First-principles data

Formula & Space group & Case & Method & Remark & Result \\
\hline
Sn3GaIn2Ag2 & C222 & +2% (100) biaxial strain, out-of-plane dimension fixed & GGA-PBEsol & doubtful & density of electronic states g(E) within roughly 0.2 eV on either side of the Fermi level 0.367 states/eV per atom \\
Hf2TiS5Se & P3m1 & on the lattice of Hf2SnS5Se & HSE06+D3(BJ) & - & calculated minimum vertical band gap 0.956 eV; median optical excitation energy 4.333 eV \\
BaMnNiP2 & I-4m2 & - & rMS-RPBEl & - & density of electronic states g(E) within roughly 0.2 eV on either side of the Fermi level 0.398 states/eV per atom \\
Mn5Co & P-62m & - & MACE-MPA-0 (machine-learned potential) & - & atomic volume 10.7 Å³ per atom \\
Ge2Sb2Se5 & Cm & - & GGA-PBEsol & - & atomic volume 25.1 Å³ per atom \\
CaSe2O5 & C2/c & - & HSE & - & calculated minimum vertical band gap 4.865 eV \\
Cd2HgS2Se & P3m1 & - & r²SCAN & - & lowest Γ-point phonon frequency excluding acoustic modes (imaginary reported as negative) 22.87 1/cm \\
HgZnMg4As4 & P3m1 & uniaxial [0001] strain of -4.5% & HSE & - & atomic volume 20.3 Å³ per atom \\
SrSnZnSb2 & Cmc21 & - & GGA-PBEsol & - & formation energy -0.41 eV atom⁻¹ \\
MnFe11Ir4 & Pm-3m & - & PET-OMat-S (machine-learned potential) & - & atomic volume 12.7 Å³ per atom \\
Co2MoHf3Ge3 & Amm2 & - & GGA-PBEsol & - & density of electronic states g(E) within roughly 0.2 eV on either side of the Fermi level 0.533 states/eV per atom; isotropic shear modulus μ (Hill approximation) 93.77 GPa; VRH Young's modulus 240.8 GPa; isotropic Poisson ratio (VRH) 0.284; polycrystalline longitudinal sound velocity 5.173 km/s; vt (polycrystal) 2.841 km/s \\
Cs2HfBr5I & I4mm & +2% biaxial strain in the (110) plane & HSE & - & strain perpendicular to the (110) plane -1.840 % \\